Simulation summary

Ba2ScHO3 [No. 107]; r2SCAN; average volume of barium atoms by Bader partitioning: 25.1 Å^3; average volume of scandium atoms by Bader partitioning: 8.6 Å^3; average volume of oxygen atoms by Bader partitioning: 15.0 Å^3; average volume of hydrogen atoms by Bader partitioning: 13.3 Å^3
NaEuAs2O7 [No. 5]; HSE06; calculated minimum direct band gap: 3.85 eV
Hf2Zr2Co2In5 [No. 10]; r2SCAN; elastic tensor component C11: 171 GPa; elastic tensor component C12: 59.9 GPa; elastic tensor component C13: 60.6 GPa; elastic tensor component C22: 176 GPa; elastic tensor component C23: 72.3 GPa; elastic tensor component C33: 189 GPa
Ca2AgSbS4 [No. 42]; r2SCAN; calculated density: 3.97 g/cm3
ScZr7 [No. 225]; r2SCAN; g(EF): 1.43 per eV per atom
MgSiAsP [Cc]; r2SCAN; average Bader charge of Mg: 1.61 e; average Bader charge of Si: 1.78 e; average Bader charge of As: -1.53 e; average Bader charge of P: -1.87 e
Rb2Bi(IO3)5 [No. 39]; r2SCAN shifted to the HSE06 gap + spin-orbit coupling; n (E ∥ a, λ = 589 nm): 2.04; refractive index for 589 nm light polarised parallel to the b-axis: 2.09; n (E ∥ c, λ = 589 nm): 2.03
La2MgNiO6 [No. 12]; r2SCAN+U; Ni–O nearest-neighbor distance: 1.87 Å; Mg–O nearest-neighbor distance: 2.02 Å; La–O nearest-neighbor distance: 2.44 Å
AgMg(CO3)2 [P-1]; HSE06; magnitude of the largest Ag magnetic moment within atomic spheres: 0.54 μB
ZrRuAl [No. 62], 99Ru Mössbauer spectrum; r2SCAN; ruthenium isomer shift referenced to metallic ruthenium: 0.06 mm/s; Ru quadrupole coupling constant: 0.71 mm/s; principal component of the electric field gradient at the ruthenium site: 9.12 ×10²¹ V/m²; ruthenium electric field gradient (EFG) asymmetry parameter: 0.58
Cs4GeSe4 [P42/nmc]; r2SCAN+rVV10; principal component of the electric field gradient at the cesium site: 5.37 ×10²¹ V/m²; cesium electric field gradient (EFG) asymmetry parameter: 0.91; magnitude of the Cs quadrupole coupling constant: 0.445 MHz; max. NQR freq. (Cs): 0.087 MHz; principal component of the electric field gradient at the germanium site: 0.87 ×10²¹ V/m²; germanium electric field gradient (EFG) asymmetry parameter: 0.00
Hf4RuZn3 [No. 123]; r2SCAN; worst-axis ρ0λ: 38.1 ×10⁻¹⁶ Ω m²
Ba3Sc2Ge4O14 [No. 5]; r2SCAN; elastic tensor component C46: -2.9 GPa
TlPuO3 [No. 227]; r2SCAN; μ0M: 0.39 T
Fe4P6ON12 [I-43m]; r2SCAN; atomic volume: 11.4 Å^3/atom
RbPbCrCl6 [No. 149]; r2SCAN+U+rVV10; Rb 4p orbital occupancy per atom: 6.0; centre of gravity of the occupied Rb 4p states with respect to the top of the valence band: -9.03 eV; Pb 6s orbital occupancy per atom: 2.0; centre of gravity of the occupied Pb 6s states with respect to the top of the valence band: -5.79 eV; Pb 6p orbital occupancy per atom: 1.2; Cr 3d orbital occupancy per atom: 4.4
IrP2 [No. 14]; r2SCAN; Ir 5d orbital occupancy per atom: 7.8; centre of gravity of the occupied Ir 5d states with respect to the top of the valence band: -3.62 eV; P 3p orbital occupancy per atom: 3.4; centre of gravity of the occupied P 3p states with respect to the top of the valence band: -4.14 eV
Zn2Ga [No. 62]; r2SCAN; Zn 3d orbital occupancy per atom: 10; band center ε_3d − EF of occupied Zn states: -7.90 eV; Ga 4s orbital occupancy per atom: 1.6; band center ε_4s − EF of occupied Ga states: -6.45 eV; Ga 4p orbital occupancy per atom: 3.0; band center ε_4p − EF of occupied Ga states: -3.69 eV
NiPdPuO6 [No. 163]; r2SCAN+U; E above hull: 162 meV per atom; calculated density: 8.10 g/cm3
Cu2FeTi3(PO4)6 [No. 1]; HSE06; magnitude of the largest Fe magnetic moment within atomic spheres: 4.06 μB; magnitude of the largest Cu magnetic moment within atomic spheres: 0.68 μB
LiTl2Np3O12 [No. 166]; r2SCAN; Np–O nearest-neighbor distance: 1.80 Å; Li–O nearest-neighbor distance: 2.06 Å; Tl–O nearest-neighbor distance: 3.07 Å
Sr3SnSe4 [No. 25]; r2SCAN+rVV10; energy separation between the two highest valence bands: 1.79 eV
BaZn2In2 [No. 139]; r2SCAN; calculated VBM–CBM gap: 0.00 eV
Pt6ZnBi [No. 123]; r2SCAN; N(EF) with SOC: 0.45 per eV per atom